Computed values

We ran r²SCAN on RbKV2O6 (space group C2/c) and found that its abs(C_Q) for K is 1.60 MHz, its max. NQR freq. (K) is 0.897 MHz, its V-site V_zz is -4.24 ×10²¹ V/m², its quadrupole asymmetry parameter for vanadium is 0.81, its abs(C_Q) for V is 5.33 MHz and its max. NQR freq. (V) is 1.06 MHz.
When C11H5AuCl2F5N (space group P-1) is calculated with r2SCAN+rVV10 shifted to the HSE06 gap, the direct absorption onset at α = 1 μm⁻¹ is 3.71 eV, the computed energy difference ΔE (absorption onset minus band gap) is 0.23 eV, the direct absorption onset at α = 10 μm⁻¹ is 4.88 eV, the direct-transition absorption coefficient α(589 nm) is 0.00 per μm and the maximum theoretical PV efficiency for a 0.5-micrometer-thick absorber (direct absorption only) is 0.7 %.
We ran r²SCAN on recoil-free γ-ray resonance absorption by tin-119 in MgIn2Sn2 (space group P4/mbm) and found that its δ_IS (Sn, rel. to CaSnO3 or SnO2) is 2.46 mm/s, its Sn quadrupole splitting is 0.78 mm/s, its Sn-site V_zz is -9.27 ×10²¹ V/m² and its quadrupole asymmetry parameter for tin is 0.26.
When LaZnInTe3 (space group Cmcm) is calculated with r2SCAN+rVV10, the electron DOS mass m_de is 0.99 m₀, the effective conduction band density of states (300 K) is 2.5e+19 cm^-3, the gap to the next-higher conduction band is 0.00 eV, the m_h is 0.45 m₀, the hole density-of-states effective mass is 0.73 m₀ and the effective density of states in the valence band at 300 K is 1.6e+19 cm^-3.
When Cr2PaSbO8 (space group I-4m2) is calculated with r2SCAN+U shifted to the HSE06 gap, the index of refraction at 589 nm for light polarized perpendicular to the c-axis is 2.67 and the refractive index along the c axis at 589 nm is 3.04.
When NiIr4Ga5 (space group P4/mmm) is calculated with r²SCAN, the resistivity × MFP, worst axis is 20.4 ×10⁻¹⁶ Ω m².
We ran r²SCAN on La5Pt2As (space group I4/mcm) (remark: metallic, and in good metals electrons carry most of the heat) and found that its ratio of bulk to shear moduli (K/G) is 3.35, its longitudinal speed of sound is 3.05 km s⁻¹, its speed of sound (transverse waves) is 1.41 km s⁻¹, its v_m is 1.59 km s⁻¹, its T_D is 155 K and its minimum lattice thermal conductivity is 0.35 W/(m·K).
We ran r2SCAN+U on Ba2Tb2Co4O11 (space group P2) and found that its lightness (L*) is 53, its a* is 2, its CIELAB b* is -3 and its C* is 4.
We ran r²SCAN on TaNbZn4 (space group F-43m) and found that its shortest Zn–Zn distance is 2.49 Å, its shortest Nb–Zn bond length is 2.92 Å and its shortest Ta–Zn bond length is 2.92 Å.
We ran r²SCAN on PrIrP (space group I4_1md) and found that its free-carrier plasma frequency is 3.40 eV, its rms electron group velocity at E_F is 4.12 ×10⁵ m/s, its bulk resistivity × electron mean free path is 18.4 ×10⁻¹⁶ Ω m², its lowest Drude plasma frequency is 3.14 eV, its ħω_p (max) is 3.52 eV and its ρλ product along the best axis is 16.8 ×10⁻¹⁶ Ω m².
When PaMo5O16 (space group P2) is calculated with HSE, the largest absolute integrated magnetization in any Mo atomic sphere is 0.42 μ_B.
When Pt8Zn2Sb (space group C2/m) is calculated with r²SCAN, the real part ε_1 of the complex permittivity for 633 nm light is -5.8 and the imaginary part of the dielectric function at 633 nm is 24.
When C12H30IN6NaO6 (space group R-3) is calculated with r2SCAN+rVV10, the abs(C_Q) for O is 9.59 MHz, the max. NQR freq. (O) is 2.58 MHz, the N-site V_zz is -8.15 ×10²¹ V/m², the quadrupole asymmetry parameter for nitrogen is 0.21, the abs(C_Q) for N is 4.03 MHz and the max. NQR freq. (N) is 3.23 MHz.
When Sc3CO2 (space group Immm) is calculated with r²SCAN, the small-sphere absorption in water over the 400–700 nm range is 12 μm²/μm³ and the small-sphere absorption in water over the 700–1350 nm range is 32 μm²/μm³.
When WFePt6 (space group C2/m) is calculated with r²SCAN, the W-site V_zz is -1.28 ×10²¹ V/m², the quadrupole asymmetry parameter for tungsten is 0.49, the Fe-site V_zz is -0.27 ×10²¹ V/m² and the quadrupole asymmetry parameter for iron is 0.85.
We ran r²SCAN on Sc2ZrIr (space group Cmcm) and found that its shortest Zr–Ir bond length is 2.68 Å and its shortest Sc–Ir bond length is 2.71 Å.
When Ba5Eu (space group Cmmm) is calculated with r²SCAN, the volume per atom is 63.0 Å3/atom.
We ran r2SCAN+rVV10 on Cu2PuS3 (space group P2_1/m) and found that its Pu-projected spin moment magnitude from a calculation with spin-orbit coupling is 3.97 μ_B and its total spin magnetization with SOC is 3.86 μB per formula unit.
We ran r2SCAN+rVV10 on C18H15NO5 (space group Cc) and found that its shortest H–N bond length is 1.02 Å, its shortest C–H bond length is 1.08 Å, its shortest C–O bond length is 1.20 Å, its shortest C–C distance is 1.38 Å and its shortest C–N bond length is 1.39 Å.
We ran r²SCAN on Rb3Cd2SbO6 (space group C2/m) and found that its average Rb Bader charge is 0.83 e, its average Cd Bader charge is 1.25 e, its average Sb Bader charge is 2.92 e and its average O Bader charge is -1.32 e.
When TiNiRhGe (space group I-4m2) is calculated with r²SCAN, the resistivity × MFP, worst axis is 83.6 ×10⁻¹⁶ Ω m² and the current spin polarization is -36 %.
We ran r2SCAN+rVV10 on Gd4CoI5 (space group P-1) and found that its electronic density of states N(E_F) with SO coupling is 0.13 per eV per atom.
When Ti5C4O (space group R-3m) is calculated with r²SCAN, the C11 is 496 GPa, the C12 is 119 GPa, the C13 is 134 GPa, the C33 is 463 GPa, the C44 is 156 GPa and the C14 is -3.3 GPa.
We ran r2SCAN+rVV10 on C10H9BrO3 (space group P2_1) and found that its mean Bader atomic volume of carbon is 9.6 Å3, its mean Bader atomic volume of hydrogen is 6.5 Å3, its mean Bader atomic volume of oxygen is 16.0 Å3 and its mean Bader atomic volume of bromine is 35.7 Å3.
When Mg4PdGa (space group I422) is calculated with r²SCAN, the bulk modulus B is 64 GPa.
When C6H12K2MnN8O16 (space group P-1) is calculated with r2SCAN+U+rVV10, the electron DOS mass m_de is 5.0 m₀, the effective conduction band density of states (300 K) is 2.8e+20 cm^-3, the CB1–CB2 separation within the CBM spin channel is 0.14 eV, the spin splitting between the conduction band edges is 0.02 eV, the m_h is 8.7 m₀ and the hole density-of-states effective mass is 6.8 m₀.
We ran r²SCAN on Ba2RhAu3In4 (space group P-4m2) and found that its mean Bader atomic volume of barium is 27.1 Å3, its mean Bader atomic volume of rhodium is 24.7 Å3, its mean Bader atomic volume of gold is 29.3 Å3 and its mean Bader atomic volume of indium is 22.5 Å3.
When MgRh2Ge2 (space group I4/mmm) is calculated with r²SCAN, the mean Bader atomic volume of magnesium is 7.0 Å3, the mean Bader atomic volume of rhodium is 20.4 Å3 and the mean Bader atomic volume of germanium is 18.3 Å3.
When Sc3TiO6 (space group P-1) is calculated with r2SCAN+U, the effective mass of holes at 3° to the c-axis is 3.9 m₀ and the valence-band hole effective mass at an angle of 4° to the reciprocal axis a* is 14 m₀.
When geminite (CuHAsO4·H2O) is calculated with r2SCAN+U+rVV10, the Cu 3d electron count per atom (filled states) is 9.2, the occupied Cu 3d band centre relative to the VBM is -3.16 eV, the H 1s electron count per atom (filled states) is 0.4, the occupied H 1s band centre relative to the VBM is -7.06 eV, the As 4s electron count per atom (filled states) is 0.5 and the occupied As 4s band centre relative to the VBM is -9.28 eV.
We ran HSE on K2FeF4 (space group I4/mmm) and found that its computed electronic band gap is 3.58 eV.
We ran r2SCAN + SOC on Ti3TeO8 (space group P1) and found that its hole-band spin splitting is 0.00 meV and its magnitude of the conduction-band spin splitting is 20 meV.